First-principles data

NaLaC2O6 in Pmc2_1, #26; r²SCAN; ε(0): 9.2